Computed values

* MgO (Fm-3m), Au on Mg's site: DD-RSH-CAM distance between Au and its nearest neighbor O in the 0 charge state 2.18 Å, displacement of Au from the lattice site in charge state 0 0.00 Å, distance between Au and its nearest neighbor O in the -1 charge state 2.33 Å, displacement of Au from the lattice site in charge state -1 0.01 Å, distance between Au and its nearest neighbor O in the -2 charge state 2.41 Å, displacement of Au from the lattice site in charge state -2 0.01 Å
* anatase (TiO2), substitutional gold on the titanium site (Au_Ti): DD-RSH-CAM distance between Au and its nearest neighbor O in the -2 charge state 2.08 Å, displacement of Au from the lattice site in charge state -2 0.06 Å, distance between Au and its nearest neighbor O in the -3 charge state 1.96 Å, displacement of Au from the lattice site in charge state -3 1.18 Å
* triclinic ordered Hf0.5Zr0.5O2 (P-1, triclinic), substitutional gold on the hafnium site (Au_Hf), atomically ordered alloy: HSE06 distance between Au and its nearest neighbor O in the -3 charge state 1.98 Å, displacement of Au from the lattice site in charge state -3 1.21 Å
* α-Al2O3 (R-3c), Au on Al's site: DD-RSH-CAM (remark: this charge state isn't settled) distance between Au and its nearest neighbor O in the -1 charge state 2.03 Å, displacement of Au from the lattice site in charge state -1 0.24 Å, distance between Au and its nearest neighbor O in the -2 charge state 2.08 Å, displacement of Au from the lattice site in charge state -2 0.66 Å, distance between Au and its nearest neighbor O in the -4 charge state 2.29 Å, displacement of Au from the lattice site in charge state -4 1.10 Å
* t-ZrO2, gold in an interstitial position (Au_i): DD-RSH-CAM (remark: this charge state isn't settled) distance between Au and its nearest neighbor O in the +4 charge state 1.96 Å, distance between Au and its nearest neighbor O in the +3 charge state 1.94 Å, distance between Au and its nearest neighbor O in the +1 charge state 2.29 Å, distance between Au and its nearest neighbor O in the -3 charge state 2.32 Å
* quartz (SiO2) (P3_221, trigonal), gold in an interstitial position (Au_i): DD-RSH-CAM distance between Au and its nearest neighbor O in the +3 charge state 1.91 Å, distance between Au and its nearest neighbor O in the +2 charge state 2.03 Å, distance between Au and its nearest neighbor O in the +1 charge state 2.12 Å, distance between Au and its nearest neighbor Si in the -1 charge state 2.31 Å
* rhombohedral GaInZnO4 (R3m, rhombohedral), substitutional gold on the indium site (Au_In): DD-RSH-CAM distance between Au and its nearest neighbor O in the -1 charge state 2.19 Å, displacement of Au from the lattice site in charge state -1 0.05 Å, distance between Au and its nearest neighbor O in the -2 charge state 2.08 Å, displacement of Au from the lattice site in charge state -2 1.02 Å
* Zn2SnO4 (P4122), Au on Sn's site: DD-RSH-CAM (remark: this charge state isn't settled) distance between Au and its nearest neighbor O in the +1 charge state 1.96 Å, displacement of Au from the lattice site in charge state +1 0.06 Å, distance between Au and its nearest neighbor O in the 0 charge state 1.99 Å, displacement of Au from the lattice site in charge state 0 0.03 Å, distance between Au and its nearest neighbor O in the -1 charge state 1.99 Å, displacement of Au from the lattice site in charge state -1 0.01 Å
* cubic Cu2O (Pn-3m, cubic), gold in an interstitial position (Au_i): DD-RSH-CAM (remark: this charge state isn't settled) distance between Au and its nearest neighbor O in the +1 charge state 2.39 Å
* zincite (ZnO), substitutional gold on the zinc site (Au_Zn): DD-RSH-CAM distance between Au and its nearest neighbor O in the -1 charge state 2.06 Å, displacement of Au from the lattice site in charge state -1 0.69 Å
* sinoite (Si2ON2), substitutional gold on the silicon site (Au_Si): HSE06 distance between Au and its nearest neighbor O in the +1 charge state 1.91 Å, displacement of Au from the lattice site in charge state +1 0.40 Å, distance between Au and its nearest neighbor O in the 0 charge state 1.95 Å, displacement of Au from the lattice site in charge state 0 0.44 Å, distance between Au and its nearest neighbor N in the -1 charge state 1.95 Å, displacement of Au from the lattice site in charge state -1 0.48 Å
* C-type Y2O3, gold in an interstitial position (Au_i): DD-RSH-CAM (remark: the guest may have taken a host atom's site) distance between Au and its nearest neighbor O in the -1 charge state 2.34 Å